crystal	theory	remark	log10 of the desorption rate constant in s⁻¹ (200 °C)	log10 of the desorption rate constant in s⁻¹ (300 °C)	log10 of the desorption rate constant in s⁻¹ (400 °C)
AlCl2F(ads) on NiAl(100) with Al termination	detailed balance with unit sticking on r²SCAN+rVV10//rev-vdW-DF2	the same calculation in rev-vdW-DF2 missed its lab check on binding energies	-14.1	-8.7	-5.0
cyclo[CH(CH3)CH2CH2CH2CH2] adsorbed on Rh(100)	detailed balance with unit sticking on optB88-vdW//rev-vdW-DF2	the same calculation in rev-vdW-DF2 missed its lab check on binding energies	7.1	8.7	9.9
CH3N(CH3)CH2CHNCH3(ads) on Ni2Al3(10-11) with Al termination	detailed balance with unit sticking on RPBE//rev-vdW-DF2	the same calculation in rev-vdW-DF2 missed its lab check on binding energies	3.8	6.6	8.5
SiCl3N(CH3)2(ads) on HfSi(210) (Si-term., b < c < a)	detailed balance with unit sticking on rev-vdW-DF2	this method missed its lab check on binding energies	9.4	10.9	12.0
Al(C2H5)Cl2 adsorbed on Al/Cu-terminated η2-CuAl(001) (axes b < c < a)	detailed balance with unit sticking on RPBE//rev-vdW-DF2	the same calculation in rev-vdW-DF2 missed its lab check on binding energies	5.4	7.5	9.0
cyclic adsorbate cyclo[CH2CH2CH2CH2CH2CH2CH2CH2] on an Ir(100) slab	detailed balance with unit sticking on rev-vdW-DF2	this method missed its lab check on binding energies	7.1	8.7	9.8
adsorbed CHCCCH on Al/Ru-terminated RuAl(110)	detailed balance with unit sticking on RPBE//rev-vdW-DF2	the same calculation in rev-vdW-DF2 missed its lab check on binding energies	-13.1	-7.6	-3.7
AlH(N(CH3)2)2 adsorbed on Al/Cu-terminated θ-CuAl2(101)	detailed balance with unit sticking on rev-vdW-DF2	this method missed its lab check on binding energies	-4.5	-0.4	2.5